Zn(C₂H₅)₂F* + RuF₄* → Ru(C₂H₅)F₄* + Zn(C₂H₅)F* on Ru(0001)
functional: harmonic transition-state theory on rev-vdW-DF2
remark: this method missed its lab check on barriers; only an estimate, as no saddle converged
log10 of the forward rate constant in s⁻¹ (200 °C, per site at unit coverages): 6.9
log10 of the forward rate constant in s⁻¹ (300 °C, per site at unit coverages): 7.9
log10 of the forward rate constant in s⁻¹ (400 °C, per site at unit coverages): 8.6
log10 of the backward rate constant in s⁻¹ (300 °C, per site at unit coverages): 3.8

CH₃OH + Br → CH₃O + HBr reaction with all species adsorbed on Mo(110)
functional: harmonic transition-state theory on r2SCAN+rVV10//rev-vdW-DF2
remark: the same calculation in rev-vdW-DF2 missed its lab check on barriers
log10 of the forward rate constant in s⁻¹ (200 °C, per site at unit coverages): -1.2
log10 of the forward rate constant in s⁻¹ (300 °C, per site at unit coverages): 1.2
log10 of the forward rate constant in s⁻¹ (400 °C, per site at unit coverages): 2.9
log10 of the backward rate constant in s⁻¹ (300 °C, per site at unit coverages): 9.9

P21/c monoclinic phase of Hf₀.₅Zr₀.₅O₂ with Lu dopants on 3.12% of cation sites and Ta co-dopants on 3.12%, no applied stress, one SQS realization with cell contents Hf₁₅Zr₁₅LuTaO₆₄
functional: r2SCAN+rVV10
effective coordination number of Ta: 6.6
mean bond length of Ta: 2.045 Å
effective coordination number of O: 3.4
mean bond length of O: 2.133 Å

4H-SiC, cobalt incorporated on the silicon sublattice (CoSi), at a hexagonal (h) Si lattice site, total spin moment 1 μB in the 0 charge state and 2 μB in the -1 charge state, a metastable rather than ground state in the -1 charge state
functional: DD-r2SCAN
remark: from an extrapolated curve; such barriers missed their lab check, and real ones can be far lower
classical capture barrier from the configuration-coordinate curves (electron capture at charge 0): 1.96 eV
classical capture barrier from the configuration-coordinate curves (hole capture at charge -1): 1.06 eV

amorphous HfO2 with 6.7 OH per nm², reaction O-H* + benzaldehyde → O-(benzaldehyde·H)*, 1.19 nm² cell, gas at 10 Pa
functional: transition-state theory on ωB97M-V//r2SCAN+rVV10
remark: r2SCAN+rVV10 missed its lab check on sticking probabilities; one patch of a glass that a learned potential made; with estimated vibrations
log10 of the rate constant of the reaction from the adsorbed state in s⁻¹ (250 °C): -0.2

the gas-phase reaction HfCpMe3 → HfCpMe2 + Me
functional: a collision-limit estimate on r2SCAN-D4//PBE0-D3(BJ)
remark: not checked against measurements
log10 of an upper bound on the high-pressure rate constant in s⁻¹ (200 °C): -14.6
log10 of an upper bound on the high-pressure rate constant in s⁻¹ (300 °C): -8.8
log10 of an upper bound on the high-pressure rate constant in s⁻¹ (400 °C): -4.7

gaseous RuCp(allyl)(CO), name: (allyl)(carbonyl)(cyclopentadienyl)ruthenium
functional: ωB97M-V//ωB97X-D3(BJ)
Ru 4d share of the orbital emptied by vertical ionization: 83 %
C 2p share of the orbital emptied by vertical ionization: 11 %
root-mean-square radius of the orbital emptied by vertical ionization: 1.3 Å

aniline adsorbed on Si(111), with one H on each top Si atom, not dissociated, surface concentration 0.87E14 cm-2
functional: HSE06-D3//r2SCAN+rVV10
remark: not checked against measurements
adsorption energy (negative if bound): -0.52 eV